First-principles data

When Hf4C2AsS (P-6m2) is calculated with DFT (LDA), the heat of formation is -1.30 eV per atom.